{"formula": "FeB-type TiSi", "sg": "Pnma", "case": "Ag substituting for Si, 1 in 16", "xc": "PET-OMat-S (machine-learned potential)", "substitution energy [eV]": 2.3}
{"formula": "AlY6Te2(10-10)", "sg": "P-62m", "case": "thickness t = 14.2 Å", "xc": "GGA-PBEsol", "work function [eV]": 3.2}
{"formula": "ZrScF6", "sg": "Fm-3m", "case": "lutetium-on-zirconium substitution, on 1 of 4 sublattice sites", "xc": "GGA-PBEsol", "density of states within about 0.4 eV of the Fermi level [states/eV per atom]": 0.513}
{"formula": "V2IrTe6", "sg": "C2/m", "case": "(010) surface, 7.9 Å film", "xc": "r²SCAN", "remark": "doubtful", "surface energy [J/m²]": 0.7}
{"formula": "GeSi7", "sg": "Pmn21", "case": "In substituting for Ge, 1 in 4", "xc": "MS-B86bl", "remark": "doubtful", "substitution energy [eV]": 1.5}
{"formula": "lithium niobate-type TiMgO3", "case": "arsenic-on-titanium substitution, on 1 of 8 sublattice sites", "xc": "r²SCAN", "largest spin moment on one atom [μB]": 0.284}
{"formula": "PdMg11Ca", "sg": "P-1", "xc": "r²SCAN", "density of states within about 0.4 eV of the Fermi level [states/eV per atom]": 0.465}
{"formula": "KPbP", "sg": "P63mc", "case": "(11-20) surface, 8.3 Å film", "xc": "SevenNet-l3i5 (machine-learned potential)", "surface energy [J/m²]": 0.3}
{"formula": "ordered Ge0.5Sn0.5O2", "sg": "I41md", "xc": "rigid-ion Morse (force field)", "volume [Å³ per atom]": 11}
{"formula": "SnGa4Pd3Ba2", "sg": "C222", "case": "strontium-on-barium substitution, on 1 of 6 sublattice sites", "xc": "r²SCAN", "substitution energy [eV]": -0.1}
{"formula": "AuAgK2S2(010)", "sg": "C2/m", "case": "thickness t = 12.6 Å", "xc": "GGA-PBEsol", "ionization potential [eV]": 4.7}
{"formula": "Hf2NbAl", "sg": "Cmcm", "xc": "PET-OMAD-S (machine-learned potential)", "volume [Å³ per atom]": 19}
{"formula": "In6AlP5Sb2", "sg": "R3m", "xc": "HSE", "formation energy [eV per atom]": -0.3}
{"formula": "FeTaZr2(110)", "sg": "P4mm", "case": "thickness t = 6.6 Å", "xc": "LDA", "work function [eV]": 3.7}
{"formula": "Ba3AsO", "sg": "Pm-3m", "xc": "GGA-PBEsol", "computed band gap [eV]": 0.0}
{"formula": "Ga3Al2P4Sb", "sg": "R3m", "case": "(11-20) surface, 7.9 Å film", "xc": "MACE-MPA-0 (machine-learned potential)", "surface energy [J/m²]": 0.6}